Simulation summary

HSE06 on r²SCAN geometries gives an In atom (bonded to 6 O at 2.15 to 2.30 Å) in amorphous indium gallium zinc oxide with an atomic ratio of In:Ga:Zn = 3:2:1 (pristine, quenched model 8) (remark: such values missed their lab check, which had only other elements; a learned potential made the glass) a ¹¹⁵In NQCC (C_Q) of 144 MHz. LAK on r²SCAN geometries gives an In atom (bonded to 6 O; 3.95 Å from the defect) at an O vacancy holding one H (charge +1; as H on metal; the missing O was bonded to 3 In and 1 Zn; nearest metals Zn at 2.0 Å, In at 2.1 Å, In at 2.2 Å, In at 2.8 Å and In at 3.5 Å) in indium zinc oxide (amorphous, 2 In per 1 Zn) (remark: such values missed their lab check, which had only other elements; a learned potential made the glass) a ¹¹⁵In NQCC (C_Q) of 183 MHz. HSE06 on r²SCAN geometries predicts that an In atom (bonded to 5 O at 2.06 to 2.20 Å) in indium zinc oxide (amorphous, 5 In per 1 Zn) (pristine, quenched model 7) (remark: such values missed their lab check, which had only other elements; a learned potential made the glass; the sign means little, as η is near 1) has a ¹¹⁵In NQCC (C_Q) of -74 MHz. HSE06 on r²SCAN geometries gives an In atom (bonded to 6 O at 2.11 to 2.28 Å) in indium gallium oxide (amorphous, 2 In per 1 Ga) (pristine, quenched model 5) (remark: such values missed their lab check, which had only other elements; a learned potential made the glass) a ¹¹⁵In NQCC (C_Q) of 179 MHz. r²SCAN predicts that an In atom (with a share of the trapped electrons; neighbours O at 2.13, 2.23, 2.27 and 2.31 Å; nearest metal In at 2.85 Å; 1.89 Å from the defect) at an O vacancy holding one H (charge -1; as H on metal; the missing O was bonded to 3 In; nearest metals In at 1.7 Å, In at 1.9 Å, In at 2.2 Å, In at 3.3 Å and In at 3.7 Å) in amorphous In2O3 (remark: such values missed their lab check, which had only other elements; a learned potential made the glass; the structure isn't a minimum in HSE06; it may ionize in a larger cell; metals trap two of the electrons, and in HSE06 such forms are almost never as stable as charge +1) has a ¹¹⁵In NQCC (C_Q) of 208 MHz and an asymmetry parameter η of the electric field gradient tensor of 0.61. r²SCAN gives an In atom (with a share of the trapped electrons; neighbours O at 2.08, 2.22, 2.25 and 2.56 Å; nearest metal Ga at 2.68 Å; 5.34 Å from the defect) at interstitial H (charge -1; as a hydroxyl; nearest metals Ga at 2.6 Å, Ga at 2.6 Å, Ga at 2.8 Å, Ga at 3.4 Å and Zn at 3.4 Å) in amorphous indium gallium zinc oxide with an atomic ratio of In:Ga:Zn = 2:3:1 (remark: such values missed their lab check, which had only other elements; a learned potential made the glass; it may ionize in a larger cell; metals trap two of the electrons, and in HSE06 such forms are almost never as stable as charge +1) a ¹¹⁵In NQCC (C_Q) of -328 MHz and an asymmetry parameter η of the electric field gradient tensor of 0.62. HSE06 on r²SCAN geometries predicts that an In atom (bonded to 5 O; 3.70 Å from the defect) at an O vacancy (charge +2; the missing O was bonded to 4 In; nearest metals In at 2.1 Å, In at 2.2 Å, In at 2.4 Å, In at 2.6 Å and In at 3.5 Å) in amorphous In-Ga oxide (In:Ga = 3:1) (remark: such values missed their lab check, which had only other elements; a learned potential made the glass; the structure isn't a minimum in HSE06) has a ¹¹⁵In NQCC (C_Q) of 301 MHz.